First-principles data

crystal & space group & case & theory & remark & result \\
\hline
Al$_3$Ti & I4/mmm, no. 139 & randomly distributed substitutional Ti on Al sites, D0₂₂ structure, 6.2 defects per 100 lattice sites, i.e. 8% of the Al sublattice & DFT (PBEsol) & - & shortest distance from Ti to the nearest Ti 2.68 Å; shortest distance from Ti to the nearest Al 2.65 Å; shortest distance from Al to the nearest Al 2.68 Å \\
α-cristobalite SiO2(101) with 4.9 single silanols per nm² & - & N atom (in C12H29HfN3; bonded to 2 C and Hf; N-C 1.46 Å, N-Hf 2.02 Å; one of 2 alike) of the adsorbed product of the step O-Hf(NEt2)3* + H → O-Hf(NEt2)2(NEtCHMe)* + H2 (earlier: Hf(NEt2)4 binds at O-H and loses NEt2 as HNEt2), coverage 0.61 per nm² & PBEsol ΔSCF on r2SCAN+rVV10 geometries & not checked against measurements; the product may have lower forms & core-level N 1s binding-energy shift (relative to N bonded to 2 C and Hf in gaseous Hf(NEt2)4) 0.18 eV \\
amorphous InGaZnO4 of low density (5.53 g/cm³) & - & O atom (neighbours Ga at 1.84 Å (which has 3 O), Zn at 2.07 Å (4 O), Zn at 2.12 Å (4 O), In at 2.18 Å (6 O); 2.47 Å from the defect) at an O vacancy (charge +1; the missing O was bonded to 2 In, 1 Ga and 1 Zn; nearest metals Ga at 1.7 Å, Zn at 2.0 Å, In at 2.5 Å, In at 2.9 Å and Ga at 3.2 Å) & DFT (r2SCAN) & not checked against measurements; a learned potential made the glass; this form is never the stable one in HSE06 & isotropic ¹⁷O hyperfine coupling -41.6 MHz; principal ¹⁷O hyperfine value (smallest in size) -30.6 MHz; principal ¹⁷O hyperfine value (middle in size) -30.9 MHz; principal ¹⁷O hyperfine value (largest in size) -63.5 MHz \\
gas-phase reaction [CdH2]2 → 2 CdH2 & - & - & a collision-limit estimate on r2SCAN-D4//PBE0-D3(BJ) & not checked against measurements; the dimer is a loose pair & log10 of an upper bound on the high-pressure rate constant in s⁻¹ (200 °C) 11.3; log10 of an upper bound on the high-pressure rate constant in s⁻¹ (300 °C) 11.8; log10 of an upper bound on the high-pressure rate constant in s⁻¹ (400 °C) 12.2 \\
bare Mo(110) & - & C atom (in C4H9S; bonded to 2 H and 2 C; the lower in binding energy of 2 such) of reacted BuSH (split into C4H9S (on Mo) and H (on Mo)), coverage 0.89 per nm² & PBEsol ΔSCF on r2SCAN+rVV10 geometries & its lab check passed, but had no case like this; other products may be lower & core-level C 1s binding energy (from the Fermi level, calibrated to one measured line) 284.80 eV \\
m-HfO$_2$ & - & Hf-site Ag (AgHf), in the q = -1 charge state & DFT (r2SCAN) & such values missed their lab check, which had only other elements & initial-state Hf 4f binding-energy shift from the perfect crystal (one atom 4.0 Å from the defect's centre) -0.40 eV \\
interstitial hydrogen in amorphous indium gallium oxide (In:Ga = 1:5) & - & 180-atom supercell, sample 5, E$_F$ at the CBM, referenced to ½H$_2$ & hybrid DFT (HSE06) & a learned potential made the glass; not checked against measurements; includes a lasting rearrangement of the glass & formation energy at the most stable site (charge -1, as a hydroxyl beside two trapped electrons) 0.30 eV \\
a shorted capacitor of tetragonal (P4mm) PbTiO3 (001) between Rh(001) electrodes & - & 17 cation planes thick, ending in PbO, fcc Rh strained to fit the film, abrupt single-domain model & PBEsol on r2SCAN+rVV10 geometries & not checked against measurements & out-of-plane electric field in the film (negative if it opposes the polarization) -0.6 MV/cm \\
neutral H atom interacting with a neutral Re atom in vacuum & - & lowest state found, referenced to the free atoms & scalar-relativistic CCSD(T) & not checked against measurements & interaction energy (0.3 Å apart) 503.0 eV; interaction energy (0.35 Å apart) 346.0 eV; interaction energy (0.4 Å apart) 245.8 eV \\
wz-Al$_{0.67}$Sc$_{0.33}$N with a cation-site B concentration of 8.33% & - & (0001) film, 0% biaxial strain, one Al$_{28}$Sc$_{16}$B$_4$N$_{48}$ SQS, single-domain & DFT (r2SCAN) & the same calculation in r2SCAN+rVV10 missed its lab check & piezoelectric constant d33,f of a clamped film (along its normal) 10.39 pm/V \\
a 5-atom Pd cluster on graphene & - & unreacted with the surface & rev-vdW-DF2 & the same calculation in r2SCAN+rVV10 missed its lab check & energy of the heaped or upright form less the flat-lying form -1.20 eV \\
amorphous Al$_2$O$_3$ film surface with an areal OH density of 7.2/nm² & - & reaction Mo(C6H6)2 → Mo(C6H6)* + C6H6 at a full inhibitor layer of bis(dimethylamino)dimethylsilane (bound by SiMe2(NMe2)2 + H* → SiC4H12N* + C2H7N; 1.8 per nm²), less one molecule per cell,, simulation cell cross-section 1.11 nm² & HSE06-D3(BJ)//r2SCAN+rVV10 & not checked against measurements; from a constrained structure, not a true saddle; one patch of a glass that a learned potential made; the slab has a lower form; the true top may be higher & activation barrier (from the adsorbed state) 1.10 eV \\
CoAl & Pm$\bar{3}$m, no. 221 & O hopping between interstitial positions, p(O$_2$) = 1 bar, dilute-solution approximation, compound formation neglected & r2SCAN+rVV10 + harmonic transition-state theory on rescaled r2SCAN geometries and vibrations & not checked against measurements; run without spin, though r2SCAN would give the crystal moments; the barrier differs much at the rougher settings that chose the path & log10 of the permeability in atoms/(m s) (100 °C) 10.4; log10 of the permeability in atoms/(m s) (400 °C) 13.6; log10 of the permeability in atoms/(m s) (800 °C) 15.2 \\
amorphous oxide with a metal composition of In:Ga:Zn = 1:1:2 & - & Zn atom (bonded to 4 O; 3.83 Å from the defect) at an O vacancy (charge +2; the missing O was bonded to 2 Ga and 1 Zn; nearest metals Ga at 1.7 Å, Zn at 1.9 Å, Ga at 1.9 Å, Zn at 3.3 Å and In at 3.3 Å) & DFT (r2SCAN) & not checked against measurements; a learned potential made the glass; the structure isn't a minimum in HSE06; includes a lasting rearrangement of the glass; without the cell's charged background, about 0.2 eV higher per unit of positive charge; with the core hole its sign may differ & initial-state Zn 1s binding-energy shift (relative to its element's mean in the defect-free film) 0.07 eV; initial-state Zn 1s binding-energy shift (relative to the same atom without the defect) 0.32 eV \\
cyclo[CCHCHCH(O)CHCH]* + O* → cyclo[CCCHCH(O)CHCH]* + OH* on Ru(10$\bar{1}$5) & - & - & r2SCAN+rVV10//rev-vdW-DF2 & the same calculation in rev-vdW-DF2 missed its lab check & activation barrier from the separately adsorbed reactants 1.66 eV \\
a-HfO$_2$/a-In$_3$GaZn$_2$O$_8$ stack & - & added F atom (bonded to 1 Zn at 1.99 Å, 1 Hf at 2.17 Å and 1 Ga at 2.17 Å; 0.6 Å into the amorphous In3GaZn2O8 from the interface) at an O vacancy with added F (charge +1; 0.6 Å into the amorphous In3GaZn2O8 from the interface) in a stack & PBEsol ΔSCF on HSE06 geometries & atoms' shifts narrowly missed their lab check; one small model of the interface; includes a wider rearrangement of the stack & core-level F 1s binding energy (from the valence band maximum of amorphous In3GaZn2O8, calibrated to one measured line) 684.27 eV \\
copper at the coincidence interface of rhodium (111) with silicon-terminated 3C-SiC(111) & - & A = 0.75 nm² per solute, coincidence lattice of 4:3 surface meshes, azimuthal rotation 30°, SiC strained by 0.7% and 0.7% & RPBE & the same calculation in r2SCAN missed its lab check; an idealized interface, with no sites tried inside the SiC; the conductor would break within itself first; includes a transfer of charge that parted faces wouldn't have & Rice-Wang change in the work of separation per solute atom (negative if embrittling) (solute on the SiC fracture surface) -0.08 eV \\
gaseous Ir(allyl)2 & - & name: bis(allyl)iridium & ωB97X-D3(BJ) & - & shortest Ir-C distance (center to ligand) 2.100 Å; longest Ir-C distance (center to ligand) 2.144 Å; allyl-Ir-allyl angle 162 degrees \\
I-atom loss on electron ionization of gaseous TaCl$_4$I (products: TaCl$_4$⁺ + I + 2 e⁻) & - & - & CCSD(T)//ωB97X-D3(BJ) & not checked against measurements & thermochemical threshold energy at 0 K 9.24 eV \\
bond scission of adsorbed CCCHCHO that gives CHCHCC* and O* on copper (111) & - & - & r2SCAN+rVV10//rev-vdW-DF2 & not checked against measurements & reaction energy (each species adsorbed separately) 0.67 eV \\
V$_2$AlC & P6$_3$/mmc, no. 194 & Co in an interstitial position (Co$_{i}$) & DFT (r2SCAN) & - & magnetic moment of Co 0.56 μB; relaxation volume 10.5 Å³; shortest Co-Al distance 2.11 Å; shortest Co-V distance 2.68 Å \\
loss of a neutral Hf atom on electron ionization of gaseous Hf(OH) to leave OH⁺ and 2 free electrons & - & - & CCSD(T)//ωB97X-D3(BJ) & not checked against measurements; an atom's spin-orbit lowering may be too small & thermochemical threshold energy at 0 K 18.66 eV \\
amorphous In-Ga-Zn oxide (In:Ga:Zn = 4:1:1) & - & O atom (bonded to 2 In and 2 Zn; 2.26 Å from the defect) at interstitial H (charge -1; as a hydroxyl; nearest metals Ga at 2.5 Å, Zn at 2.7 Å, In at 2.7 Å, Zn at 3.1 Å and In at 3.2 Å) & LAK on r2SCAN geometries & such values missed their lab check; a learned potential made the glass; it may ionize in a larger cell; metals trap two of the electrons, and in HSE06 such forms are almost never as stable as charge +1 & quadrupole coupling C_Q of ¹⁷O -1.59 MHz \\
prereaction complex for gas-phase formation of Al(CH$_3$O)(CH$_3$)Cl and CH$_4$ from Al(CH$_3$)$_2$Cl and CH$_3$OH by protonolysis & - & singlet state & ωB97M-V//ωB97X-D3(BJ) & not checked against measurements & enthalpy at 298 K relative to the separated reactants -95.9 kJ/mol \\
gas-phase bond fission of CoO(OH) yielding Co(OH) + O & - & - & CCSD(T)//ωB97X-D3(BJ) & not checked against measurements; some of this molecule's thresholds have a large triples correction & bond dissociation energy at 0 K 4.69 eV \\
amorphous MoO$_3$ surface bearing 4.1 OH groups per square nanometer, a model of the native oxide on Mo metal & - & reaction O-H* + HfCl4 → O-HfCl3* + HCl at a full inhibitor layer of 3-hexyne (bound by hexyne + H* → C6H11*; 2.7 per nm²), 1.46 nm² periodic slab, gas held at 10 Pa & transition-state theory on optB88-vdW//r2SCAN+rVV10 & not checked against measurements; from a constrained structure, not a true saddle; one patch of a glass that a learned potential made; the products lie above the transition state; with estimated vibrations & log10 of the net rate per site in s⁻¹, ignoring competing reactions (150 °C) -1.5; log10 of the net rate per site in s⁻¹, ignoring competing reactions (250 °C) -0.7; log10 of the net rate per site in s⁻¹, ignoring competing reactions (350 °C) -0.2 \\
vacancy-compensated Nd-doped Pca2₁ Hf$_{0.5}$Zr$_{0.5}$O$_2$, Nd on 12.5% of cation sites and vacancies on 3.12% of O sites & - & zero stress, single Hf$_{14}$Zr$_{14}$Nd$_4$O$_{62}$ SQS, single domain, axis 1 ∥ long axis, axis 3 ∥ P (fluorite reference) & DFT (PBEsol) & not checked against measurements & piezoelectric constant d33 -1.8 pm/V; piezoelectric constant d31 1.7 pm/V; piezoelectric constant d32 -3.0 pm/V; piezoelectric constant d15 4.0 pm/V; piezoelectric constant d24 11.1 pm/V; piezoelectric constant d33,f of a clamped film (along c) -2.36 pm/V \\
amorphous oxide with a metal composition of In:Ga:Zn = 3:1:2 & - & Zn atom (bonded to 4 O at 1.93 to 2.11 Å), melt-quench model no. 7, without defects & r2SCAN with semicore states & such values missed their lab check; a learned potential made the glass & quadrupole coupling C_Q of ⁶⁷Zn -20.1 MHz \\
amorphous indium gallium oxide with an atomic In:Ga ratio of 2:1 & - & Ga atom (bonded to 4 O; 3.02 Å from the defect) at interstitial H (charge +1; as a hydroxyl; nearest metals Ga at 2.4 Å, In at 2.7 Å, Ga at 2.8 Å, Ga at 3.0 Å and In at 3.2 Å) & DFT (r2SCAN) & not checked against measurements; a learned potential made the glass; without the cell's charged background, about 0.2 eV higher per unit of positive charge; with the core hole its sign may differ & initial-state Ga 1s binding-energy shift (relative to its element's mean in the defect-free film) -0.01 eV; initial-state Ga 1s binding-energy shift (relative to the same atom without the defect) 0.10 eV \\
Si & Fd$\bar{3}$m, no. 227 & interstitial hydrogen at an intrinsic stacking fault on the (111) plane, charge state +1, relative to its most stable bulk site & PBEsol on rescaled r2SCAN geometries (VASP) & not checked against measurements & site energy (1.6 Å from the fault's middle, beside 2 Si) -0.034 eV \\
hydroxylated ($\bar{1}$11) surface of monoclinic ZrO$_2$ with 4.5 bridging OH groups per nm² & - & surface Zr atom (bonded to 6 O, and to Cl of the adsorbate; 1.5 Å below the adsorbate-free surface's top heavy atom) beside reacted SiMe3Cl (split into C3H9Si (on O) and Cl (on Zr)), surface concentration Γ = 0.75 nm⁻² & HSE06 ΔSCF on r2SCAN+rVV10 geometries & its lab check passed, but had no case like this; other products may be lower; less sure for a transition metal in a compound & core-level Zr 3d5/2 binding-energy shift (relative to the substrate's own line) -0.29 eV \\
Σ3 (55-1)/(117)[1-10] asymmetric tilt grain boundary in rock-salt ZrN & - & - & DFT (r2SCAN) & may include another fault beside the boundary; a lower structure may exist & shortest N-N distance 2.78 Å; shortest N-Zr distance 2.15 Å; shortest Zr-Zr distance 3.05 Å \\